Calculated properties

Task: estimate the r²SCAN result for tetragonal beryllium phosphide (I4_1/acd).
Answer: TD-DFT reflectivity R at λ = 58.4 nm 13.8 %, TD-DFT reflectivity R at λ = 30.4 nm 0.27 %, 1/α at 58.4 nm (TDDFT) 30.0 nm and 1/α at 30.4 nm (TDDFT) 286.7 nm